Simulation summary

| crystal | symmetry | theory | heat of formation [eV/atom] |
|---|---|---|---|
| In2Ga3As3Sb2 | R3m | r2SCAN meta-GGA | -0.3 |